Cd on pristine free-standing 1L h-BN (single atom), where the adatom comes to rest by r2SCAN+rVV10 => Bader charge of Cd 0.03 e, Hirshfeld moment of Cd 0.00 μB, net spin moment 0 μB, shortest Cd-N distance 3.60 Å, shortest Cd-B distance 3.60 Å